DFT results

compound  functional  remark  result
amorphous Se0.44Ga0.28Si0.2Ge0.08  r2SCAN+rVV10  a learned potential made the glass  harmonic heat capacity (100 K) 0.228 J/(g K); harmonic heat capacity (150 K) 0.286 J/(g K); harmonic heat capacity (200 K) 0.318 J/(g K); harmonic heat capacity (250 K) 0.337 J/(g K); harmonic heat capacity (300 K) 0.348 J/(g K); harmonic heat capacity (400 K) 0.361 J/(g K)
amorphous indium zinc oxide (Zn/(In+Zn) = 0.23)  r2SCAN+rVV10  a learned potential made the glass  Cahill-Pohl minimum thermal conductivity at 300 K 0.89 W/(m K); Cahill-Pohl minimum thermal conductivity at high temperature 0.99 W/(m K); longitudinal speed of sound 5.00 km/s; transverse speed of sound 2.46 km/s
amorphous Ta0.82Zr0.18O2.41  r2SCAN+rVV10  a learned potential made the glass  density 7.28 g/cm³
amorphous Hf0.63Ta0.19Y0.12Si0.06O2.04  r2SCAN+rVV10  a learned potential made the glass  harmonic heat capacity (100 K) 0.125 J/(g K); harmonic heat capacity (150 K) 0.185 J/(g K); harmonic heat capacity (200 K) 0.233 J/(g K); harmonic heat capacity (250 K) 0.268 J/(g K); harmonic heat capacity (300 K) 0.295 J/(g K); harmonic heat capacity (400 K) 0.329 J/(g K)
amorphous Se0.7Te0.25P0.05  r2SCAN+rVV10  a learned potential made the glass  density 4.64 g/cm³
amorphous Si–Sr–Al–O (23.1 at.% Si, 9.7 at.% Sr, 4.5 at.% Al and 62.7 at.% O)  a learned potential  -  density 2.943 g/cm³; number density 67.562 atoms/nm³; mean coordination of the cations 4.761
amorphous carbon-hydrogen (95 at.% C and 5 at.% H, ρ = 2.440 g/cm³)  r2SCAN+rVV10  a learned potential made the glass; this method failed its lab check; its conductivities tend to be low  Allen-Feldman thermal conductivity at 300 K 1.93 W/(m K); thermal diffusivity at 300 K 1.03 mm²/s
amorphous hafnium silicon oxynitride (Hf0.71Si0.29O0.938N0.708)  r2SCAN+rVV10  a learned potential made the glass; this method failed its lab check; its conductivities tend to be low  Allen-Feldman thermal conductivity (600 K) 0.862 W/(m K)
amorphous Li2O-GeO2 (molar ratio 30:70)  r2SCAN+rVV10  a learned potential made the glass  mean Born charge (Ge) 3.27 e; mean Born charge (Li) 1.08 e; mean Born charge (O) -1.73 e
amorphous Se0.89Ge0.11  r2SCAN with HSE06's shift  a learned potential made the glass  refractive index at 1550 nm 2.549
amorphous Ta0.67Si0.33O2.33  r2SCAN+rVV10  a learned potential made the glass; this method failed its lab check; its conductivities tend to be low  Allen-Feldman thermal conductivity (600 K) 0.729 W/(m K)
amorphous Zr0.91Y0.09O1.96  r2SCAN+rVV10  a learned potential made the glass  harmonic heat capacity (500 K) 0.541 J/(g K); harmonic heat capacity (600 K) 0.558 J/(g K)